Within LDA (SIESTA, on a learned potential's structure, single-ζ), the Σ3(111) GB in Cu with a vacancy at the large-volume site and S substituting for Cu at the small-volume site, in a 3× supercell is found to have a specific resistance of 0.919 fΩ m².